{"compound": "Si dangling bond with three N back-bonds and added SH near the Si3N4 interface on the polar faces of GaN", "system": "N-face (000-1) GaN/a-Si3N4 interface 2, 1.0 Å into the Si3N4", "method": "HSE06 hybrid DFT", "remark": "one site in one model; the glass itself may hold the carrier; a lower structure may be missing; the passivant also bonds to other atoms; the passivant doesn't stay bonded at the defect; the defect moves or rebonds away from this site; this method missed its lab check", "transition level above valence band of GaN (+4/+2) [eV]": 0.97}
{"compound": "oxygen-vacancy–hydrogen complex near the interface of Al2O3-capped GaN(0001)", "system": "Ga-face (0001) GaN/a-Al2O3 interface 1, 1.1 Å into the Al2O3", "method": "HISS", "remark": "one site in one model; includes a wider rearrangement of the stack; its depth differs with its charge; the same calculation in HSE06 missed its lab check", "transition level above valence band of GaN (+1/-1) [eV]": 3.89}
{"compound": "O vacancy with 2 H atoms added near the interface between SiO2 and the polar faces of GaN", "system": "Ga-face (0001) GaN/a-SiO2 interface 1, 0.7 Å into the SiO2", "method": "r2SCAN meta-GGA", "remark": "one site in one model; a metastable level in HSE06; the passivant doesn't stay bonded at the defect; the same calculation in HSE06 missed its lab check", "transition level above valence band of GaN (+4/+3) [eV]": 1.25}